Calculated properties

Q: What does HSE06 on r2SCAN geometries give for a Zn atom (bonded to 5 O; to 4 O without the defect; 2.40 Å from the defect) at interstitial H (charge +1; as a hydroxyl; nearest metals Ga at 2.3 Å, Zn at 2.4 Å, Ga at 2.5 Å, Ga at 2.5 Å and Zn at 2.6 Å) in a-GaZnO (Ga:Zn = 2:1) (remark: such values missed their lab check; a learned potential made the glass)?
A: The quadrupole coupling C_Q of ⁶⁷Zn is -30.0 MHz.

Task: estimate the r²SCAN result for a Zn atom (bonded to 4 O at 1.93 to 2.11 Å) in a-GaZnO (Ga:Zn = 1:1) (pristine, quenched model 7) (remark: such values missed their lab check; a learned potential made the glass).
Answer: quadrupole coupling C_Q of ⁶⁷Zn 38.8 MHz and field-gradient asymmetry η 0.29

Q: What does LAK on r2SCAN geometries give for a Zn atom (bonded to 4 O; 3.60 Å from the defect) at an O vacancy (charge 0; the missing O was bonded to 2 Ga and 1 Zn; nearest metals Ga at 1.0 Å, Ga at 2.0 Å, Zn at 2.4 Å, Zn at 3.1 Å and Zn at 3.6 Å) in amorphous indium gallium zinc oxide with an atomic ratio of In:Ga:Zn = 1:3:6 (remark: such values missed their lab check; a learned potential made the glass; the sign means little, as η is near 1)?
A: The quadrupole coupling C_Q of ⁶⁷Zn is 16.6 MHz.

Q: What does HSE06 on r2SCAN geometries give for a Zn atom (bonded to 4 O at 1.93 to 2.04 Å) (the higher in coupling of 2 such) in amorphous Ga-Zn oxide (Ga:Zn = 1:2) (defect-free, quenched sample 4) (remark: such values missed their lab check; a learned potential made the glass)?
A: The quadrupole coupling C_Q of ⁶⁷Zn is 16.7 MHz.

Task: estimate the HSE06 on r2SCAN geometries result for a Zn atom (bonded to 4 O; 3.68 Å from the defect) at an O vacancy (charge +2; the missing O was bonded to 2 Ga and 2 Zn; nearest metals Ga at 2.1 Å, Zn at 2.2 Å, Zn at 2.4 Å, Ga at 2.4 Å and Zn at 3.2 Å) in amorphous indium gallium zinc oxide with an atomic ratio of In:Ga:Zn = 2:1:3 (remark: such values missed their lab check; a learned potential made the glass).
Answer: quadrupole coupling C_Q of ⁶⁷Zn 16.7 MHz

Q: What does r²SCAN give for a Zn atom (bonded to 4 O; 3.42 Å from the defect) at interstitial H (charge -1; as H on metal; nearest metals Zn at 1.6 Å, In at 1.9 Å, Zn at 2.4 Å, Zn at 3.1 Å and Zn at 3.4 Å) in a-InZnO (In:Zn = 1:3) (remark: such values missed their lab check; a learned potential made the glass; usually not the lowest form at this charge)?
A: The quadrupole coupling C_Q of ⁶⁷Zn is -21.0 MHz and the field-gradient asymmetry η is 0.52.

Q: What does r²SCAN give for a Zn atom (bonded to 4 O; 3.93 Å from the defect) at an O vacancy with one H 2.2 Å away (charge -1; as H on metal; the missing O was bonded to 1 In and 3 Zn; the metals nearest to the vacant site are Zn at 1.5 Å, In at 1.9 Å, Zn at 2.4 Å, Zn at 2.5 Å and Zn at 3.7 Å) in amorphous indium gallium zinc oxide with an atomic ratio of In:Ga:Zn = 2:1:2 (remark: such values missed their lab check; a learned potential made the glass; metals trap two of the electrons, and in HSE06 such forms are almost never as stable as charge +1)?
A: The quadrupole coupling C_Q of ⁶⁷Zn is 14.2 MHz and the field-gradient asymmetry η is 0.08.

Task: estimate the r²SCAN result for a Zn atom (bonded to 4 O; 2.63 Å from the defect) at interstitial H (charge +1; as a hydroxyl; nearest metals Zn at 2.5 Å, Zn at 2.6 Å, Zn at 2.6 Å, Zn at 2.7 Å and Zn at 2.9 Å) in amorphous In-Zn oxide (In:Zn = 1:2) (remark: such values missed their lab check; a learned potential made the glass).
Answer: quadrupole coupling C_Q of ⁶⁷Zn 22.4 MHz and field-gradient asymmetry η 0.62

Q: What does LAK on r2SCAN geometries give for a Zn atom (with a share of the trapped electrons; neighbours O at 1.97, 2.03 and 2.28 Å; nearest metal Ga at 2.36 Å; 2.78 Å from the defect) at interstitial H (charge -1; as a hydroxyl; nearest metals Zn at 2.2 Å, Ga at 2.2 Å, In at 2.7 Å, Zn at 2.8 Å and Ga at 3.1 Å) in amorphous indium gallium zinc oxide with an atomic ratio of In:Ga:Zn = 1:2:1 (remark: such values missed their lab check; a learned potential made the glass; metals trap two of the electrons, and in HSE06 such forms are almost never as stable as charge +1)?
A: The quadrupole coupling C_Q of ⁶⁷Zn is 29.7 MHz and the field-gradient asymmetry η is 0.27.

Task: estimate the r²SCAN result for a Zn atom (bonded to 4 O; 3.82 Å from the defect) at an O vacancy holding one H (charge +1; as H on metal; the missing O was bonded to 1 In and 2 Zn; nearest metals Zn at 1.9 Å, In at 1.9 Å, Zn at 2.4 Å, In at 3.4 Å and In at 3.5 Å) in amorphous In-Zn oxide (In:Zn = 2:1) (remark: such values missed their lab check; a learned potential made the glass).
Answer: quadrupole coupling C_Q of ⁶⁷Zn -22.2 MHz and field-gradient asymmetry η 0.17

Q: What does r²SCAN give for a Zn atom (bonded to 4 O at 1.90 to 2.19 Å) in amorphous indium gallium zinc oxide with an atomic ratio of In:Ga:Zn = 2:3:1 (pristine, quenched model 6) (remark: such values missed their lab check; a learned potential made the glass)?
A: The quadrupole coupling C_Q of ⁶⁷Zn is 29.6 MHz and the field-gradient asymmetry η is 0.82.

Q: What does HSE06 on r2SCAN geometries give for a Zn atom (bonded to 5 O; 3.96 Å from the defect) at an O vacancy (charge 0; the missing O was bonded to 4 Zn; nearest metals Zn at 1.7 Å, Zn at 1.7 Å, Zn at 1.8 Å, Zn at 2.4 Å and Zn at 3.2 Å) in a-InZnO (In:Zn = 1:5) (remark: such values missed their lab check; a learned potential made the glass; the sign means little, as η is near 1)?
A: The quadrupole coupling C_Q of ⁶⁷Zn is 21.8 MHz.